Computed values

a shorted capacitor of wurtzite ZnO (0001) between WSi2(110) electrodes, 8 cation planes thick, tetragonal WSi2 strained to fit the film, abrupt single-domain model by r2SCAN+rVV10 (remark: not checked against measurements; the electrode is strained by up to 5.8%) -> out-of-plane strain in the film's middle (relative to the bulk at the same in-plane lattice) 0.3 %
tetragonal PbTiO3(001) thin film (space group P4mm) with platinum (001) top and bottom electrodes shorted together, 17 cation planes thick, ending in TiO2, fcc Pt strained to fit the film, abrupt single-domain model, with Al in place of all the outermost cations at its top interface, polarized toward the top interface, reached by spontaneous reversal from the opposite polarity by r2SCAN+rVV10 (remark: not checked against measurements) -> out-of-plane strain in the film's middle (relative to the bulk at the same in-plane lattice) -2.0 %, mean out-of-plane polar cation-anion offset in the bulk 0.41 Å
shorted capacitor with a tetragonal BaTiO3 (001) ferroelectric layer (P4mm) on SrRuO3(001) with SrO termination and under Ag(001), film 17 cation planes thick, TiO2-terminated, cubic perovskite SrRuO3 and fcc Ag both strained to fit the film, abrupt interfaces and a single domain, polarized downward, reached by spontaneous polarization reversal from up by r2SCAN+rVV10 (remark: not checked against measurements) -> out-of-plane strain in the film's middle (relative to the bulk at the same in-plane lattice) 0.1 %, mean out-of-plane polar cation-anion offset in the bulk 0.14 Å